First-principles data

formula, space group, theory, result
KNaMg2Cl6, C2/c, r2SCAN+rVV10, effective electron mass at 3° to the c direction 0.43 mₑ; m_e* perpendicular to that axis 0.47 mₑ
trigonal K5RbAs2, "P3m1, #156", r2SCAN+rVV10, conduction-band effective mass parallel to the ab plane 0.19 mₑ; effective mass of electrons along the crystallographic c axis 0.14 mₑ
monoclinic C3H3AgN2O3S, "P21/c, #14", r2SCAN+rVV10, effective electron mass at 31° to the a* axis 1.4 mₑ; electron mass parallel to the b-axis 1.6 mₑ; electron effective mass at 4° from [10−1] 3.3 mₑ
BaZnSiS4, Fdd2, r2SCAN+rVV10, electron mass parallel to the b-axis 0.53 mₑ; effective mass of electrons along the crystallographic c axis 0.84 mₑ; electron m* (∥ a) 1.6 mₑ